Computed values

HISS predicts that the complex formed by O-site S and the H interstitial in monoclinic HfO2 (on the O site with 3 Hf neighbours at a mean 2.08 Å, net spin 1 μB at charge 0 and 0 μB at charge -1) (remark: one charge is never the lowest (negative U); such values missed their lab check) has a ΔE_rel at q = 0, initial geometry q = -1 of 1.67 eV, a Huang–Rhys factor S for relaxation in charge state 0 from the geometry of charge state -1 of 56, an effective phonon frequency ħΩ for charge state 0 in the 0/-1 configuration coordinate diagram of 26 meV, a ΔE_rel at q = -1, initial geometry q = 0 of 2.10 eV, a Huang–Rhys factor S for relaxation in charge state -1 from the geometry of charge state 0 of 65 and an effective phonon frequency ħΩ for charge state -1 in the 0/-1 configuration coordinate diagram of 29 meV.

HISS gives the complex formed by a Si antisite on the C site and the F interstitial in 4H-SiC [P6_3mc] (on the quasi-cubic site of C, net spin 0 μB at charge +3 and 1 μB at charge +2) (remark: one charge is never the lowest (negative U); such values missed their lab check) a ΔE_rel at q = +3, initial geometry q = +2 of 1.78 eV, a Huang–Rhys factor S for relaxation in charge state +3 from the geometry of charge state +2 of 36, an effective phonon frequency ħΩ for charge state +3 in the +3/+2 configuration coordinate diagram of 49 meV and an effective phonon frequency ħΩ for charge state +2 in the +3/+2 configuration coordinate diagram of 41 meV.